First-principles data

Within r2SCAN on HSE06 geometries, Cu on a lattice site in diamond cubic Si [Fd-3m, no. 227] (charge 0, spin 1/2, about Cs symmetry, nucleus: Si with 4 Si at 2.34 to 2.36 Å, 2.34 Å from the atom with the most spin, mean of 2 alike) (remark: not the lowest state that a search found; not HSE06's ground state; may be spin-contaminated; sensitive to the k-mesh; the isotropic part lacks core polarization) is found to have an isotropic HFCC of ²⁹Si of -12.0 MHz and a ²⁹Si anisotropic hyperfine parameter b (with A∥ = a + 2b) of -4.13 MHz.